Computed values

At the r2SCANh level, AlB7O24Sb8Sr24 (#187) shows a formation energy per atom of -2.59 eV atom⁻¹.
At the r²SCAN level, CrHf14O32Zr (#1) shows a formation energy per atom of -3.67 eV atom⁻¹.
According to r²SCAN, InSi11Y20 (#38) has a formation energy per atom of -0.76 eV atom⁻¹.
At the r2SCAN+rVV10 level, ordered Hf0.25Ti0.75N (#65) shows a formation energy per atom of -1.99 eV atom⁻¹.
At the r²SCAN level, OSn2Zr6 (#128) shows a formation energy per atom of -0.93 eV atom⁻¹.
At the r²SCAN level, Te4Ti (#124) shows a formation energy per atom of -0.46 eV atom⁻¹.
According to r²SCAN, Al32C (Pm-3m) (no spin) has a formation energy per atom of 0.04 eV atom⁻¹.
At the r²SCAN level, AlCrO3 (#11) shows a formation energy per atom of -2.78 eV atom⁻¹.
According to r2SCAN+rVV10, O6Sn2Ti (#113) has a formation energy per atom of -2.40 eV atom⁻¹.
According to r2SCAN+rVV10, GaInS3 (#36) has a formation energy per atom of -0.80 eV atom⁻¹.
At the r2SCAN+rVV10 level, OsPt4Th5 (#87) shows a formation energy per atom of -1.07 eV atom⁻¹.
According to r2SCANh, AgCd11Hg12O24 (#12) has a formation energy per atom of -0.77 eV atom⁻¹.